DFT results

Calculations on a two-dimensional (2D) nanosheet of monoclinic Ge2PtS2Te2 in #12 (number of layers: 2) with rVV10 yield a cleaving energy of 0.46 J/m2.
Calculations on a two-dimensional (2D) nanosheet of triclinic GaS2 in #2 (1L nanosheet) with rVV10 yield a cleaving energy of 0.33 J/m2.
Calculations on a two-dimensional (2D) nanosheet of monoclinic WMoS3Se in #12 (1L nanosheet) with r2SCAN+D3(BJ) yield a cleaving energy of 0.45 J/m2.
With r2SCAN+D4, we obtain for a two-dimensional (2D) nanosheet of monoclinic In2TeSe in #8 (1L nanosheet) a cleaving energy of 0.27 J/m2.
With HSE06+D3, we obtain for a two-dimensional (2D) nanosheet of orthorhombic Tl2O2ClBr in #25 (number of layers: 3) a cleaving energy of 0.17 J/m2.
With rVV10, we obtain for a sheet of YPSe4 in P-1 (2 layers) a cleaving energy of 0.35 J/m2.
Calculations on a sheet of GaAlSeS in P-3m1 (2 layers) with rVV10 yield a cleaving energy of 0.32 J/m2.
With r2SCAN+D3(BJ), we obtain for a two-dimensional (2D) nanosheet of rhombohedral Lu2PbCl2 in #166 (1L nanosheet) a cleaving energy of 0.23 J/m2.